Compound, Symmetry, Theory, Reaction energy for release of solid iodine [eV per I atom], Mass fraction released as I in the first step [%]
InAgI₄, I4̄, r2SCAN+rVV10, 0.55, 17.4